Calculated properties

| formula | space group | case | functional | remark | result |
|---|---|---|---|---|---|
| orthorhombic InGa$_3$P$_3$Sb | Pmm2, no. 25 | ε_[100] = +1.2%, uniaxial | PBE | - | density of states within about 0.2 eV of the Fermi energy 0.014 states/eV per atom; strain energy 0.985 meV per atom; uniaxial stress (tension positive) 1.145 GPa |
| trigonal Fe$_3$Co$_6$GeSi$_2$ | P$\bar{3}$m1, no. 164 | - | MACE-MPA-0 (machine-learned potential) | - | elastic constant C$_{44}$ 68.57 GPa |
| orthorhombic TaCoCu | Imma, no. 74 | - | EAM (force field) | - | bulk modulus B$_0$ 175 GPa |
| monoclinic As$_2$S$_3$ (arsenic trisulfide) | C2/m, no. 12 | using the As$_2$Se$_3$ cell parameters | r2SCAN+rVV10 | without LO-TO splitting | highest Γ-point phonon frequency 346 cm⁻¹ |
| orthorhombic GeSiO$_4$ | Cmmm, no. 65 | ε_[010] = +2%, uniaxial | PBE | - | cell volume per atom 9.0 Å³/atom |
| monoclinic HgPBr | Cm, no. 8 | - | PBE+D3(BJ) | - | cell volume per atom 28.5 Å³/atom |
| trigonal La$_2$YAl$_3$O$_9$ | P$\bar{3}$m1, no. 164 | ε_[11$\bar{2}$0] = +0.8%, uniaxial | r²SCAN | - | effective mass of electrons 0.53 m_e |
| orthorhombic HfZrO$_3$Te | Pmm2, no. 25 | - | PBE | doubtful: it relaxed to a cell whose proportions differ from the given one's by over 8% | cell volume per atom 20.3 Å³/atom |
| trigonal ScAl$_3$O$_6$ | P$\bar{3}$m1, no. 164 | under 8 GPa | TPSS | - | effective mass of electrons 1.84 m_e |
| InGaAl₂P₄ | R3m | -1% biaxial strain parallel to (0001) | GFN1-xTB (tight binding) | - | lowest ω$_{opt}$(Γ) (< 0 if imaginary) 42.14 cm⁻¹ |
| trigonal Ga$_3$NAs$_2$ | P3m1, no. 156 | using the Ga$_3$NSb$_2$ cell parameters | PBE | - | density of states within about 0.2 eV of the Fermi energy 0.142 states/eV per atom |
| orthorhombic HfZr$_2$Nb$_2$C$_2$N$_3$ | Imm2, no. 44 | +2.4% axial strain along [100] at fixed cross-section | MACE-MPA-0 (machine-learned potential) | - | strain energy 8.924 meV per atom; uniaxial stress (tension positive) 9.781 GPa |